DFT results

* Cs2SnCl2At2 (space group I4/mmm, no. 139), pressurized to 1 GPa: r2SCAN meta-GGA harmonic average of the effective mass of holes over crystal directions 0.274 m_0
* Mg2CdZnS4 (space group P3m1, no. 156): TPSS harmonic average of the effective mass of holes over crystal directions 0.584 m_0
* CGa4Cl6O (space group R3m, no. 160), pressurized to 1 GPa: rMS-RPBEl harmonic average of the effective mass of holes over crystal directions 1.138 m_0
* Ba2CoHgO4 (space group P2/m, no. 10): r2SCAN meta-GGA harmonic average of the effective mass of holes over crystal directions 1.453 m_0, maximum site-projected spin moment 2.494 μ_B
* C3H12AlN (space group R3m, no. 160): rVV10 (remark: doubtful) harmonic average of the effective mass of holes over crystal directions 3.190 m_0
* Cs2AuBi (space group Cmcm), -1.5% biaxial strain in the (100) plane: DFT (PBEsol) harmonic average of the effective mass of holes over crystal directions 1.153 m_0, strain-induced change in total energy 1.928 meV atom⁻¹, mean in-plane stress (negative in compression) -0.480 GPa
* LiAuCl2 (space group R-3m): HSE06 hybrid DFT (remark: doubtful) harmonic average of the effective mass of holes over crystal directions 2.607 m_0
* HfCl4 (space group P2/c, no. 13): DFT-LDA (remark: doubtful) harmonic average of the effective mass of holes over crystal directions 1.677 m_0